crystal  space group  system  functional  result
rhombohedral K2GeAs2O6  R-3m, rhombohedral  -  HSE06 hybrid DFT  V/N 14.2 Å³ per atom
CsZnAs  Cmcm  -  r²SCAN+rVV10  net spin moment 0.00 μB/atom
cubic Cs2MgMnBr6 (cesium magnesium manganese bromide)  Fm-3m, cubic  -  r²SCAN+rVV10  mass density 4.47 g/cm3; energy above the lowest-energy combination of other phases 30 meV/atom; cohesive energy per atom 3.31 eV/atom
Pt(CN)2  Cm  -  r2SCAN meta-GGA  net spin moment 0.00 μB/atom
rhombohedral ZrP2O6  R-3, rhombohedral  window: 700 1400  r2SCAN meta-GGA  dominant Raman peak position (700–1400 cm⁻¹ window) 1057 cm^-1; Raman scattering efficiency of the strongest peak in the 700–1400 cm⁻¹ range 295.3 10⁻⁹ per cm and steradian; combined scattering efficiency of all Raman peaks from 700 to 1400 cm⁻¹ (longitudinal optical phonons omitted) 305.5 10⁻⁹ per cm and steradian; area of the strongest Raman peak at 700–1400 cm⁻¹ normalized to the total area above 50 cm⁻¹ (LO phonons omitted) 69 %; maximum phonon frequency ω_max at the Gamma point (no NAC) 1145 cm^-1
orthorhombic Cs2BiH (cesium bismuth hydride)  Cmcm, orthorhombic  -  r2SCAN meta-GGA  formation enthalpy -0.39 eV/atom
orthorhombic Rb2Pt3Se4 (rubidium platinum selenide)  Fmmm, orthorhombic  temperature: 300  Boltzmann equation in PET-MAD, on a structure that the potential relaxed and DFT didn't  average lattice thermal conductivity at 300 K from the Boltzmann transport equation with a machine-learned potential 0.78 W m⁻¹ K⁻¹; phonon thermal conductivity in the direction of highest conductivity at 300 K from Boltzmann transport calculations with an ML potential 1.18 W m⁻¹ K⁻¹; lattice thermal conductivity along the least conductive direction at 300 K (BTE, machine-learned potential) 0.19 W m⁻¹ K⁻¹; MLIP-based Boltzmann-transport lattice thermal conductivity anisotropy (highest/lowest direction) at 300 K 6.16; average lattice thermal conductivity without isotope scattering at 300 K from the Boltzmann transport equation with a machine-learned interatomic potential 0.79 W m⁻¹ K⁻¹; average phonon linewidth-to-frequency ratio at 300 K from the Boltzmann transport equation with a machine-learned interatomic potential 4.0 %
hexagonal intermetallic Li2Hg  P6/mmm, hexagonal  -  r2SCAN meta-GGA  energy width of the hyperbolic regime 0.26 eV; metric chroma (C*) 1; L* 94; a* (redness/greenness) 0.00; color coordinate b* 1; minimum plasma energy over polarizations 6.61 eV
monoclinic SbO(OH)  P21, monoclinic  -  r²SCAN+D4  net spin moment 0.00 μB/atom
HfCuSiAs  P4/nmm  -  r2SCAN meta-GGA  minimum plasma frequency over all directions 1.98 eV; highest Drude plasma frequency along any direction 4.13 eV; v_F (rms) 7.26 10⁵ m/s; resistivity–MFP product 29.8 10⁻¹⁶ Ω m²; product of bulk resistivity and mean free path along the most favourable axis 23.2 10⁻¹⁶ Ω m²; ρ_0λ along the worst transport axis 70.8 10⁻¹⁶ Ω m²
triclinic Cs6Ca5In4Cl20 (cesium calcium indium chloride)  P1, triclinic  -  r²SCAN+rVV10  V/N 33.6 Å³ per atom
orthorhombic intermetallic BaCd5Zn2  Immm, orthorhombic  -  r²SCAN, for the best-conducting or the mean polarisation  ħω_p of the lowest plasmon (most conductive polarisation or polarisation average) 8.59 eV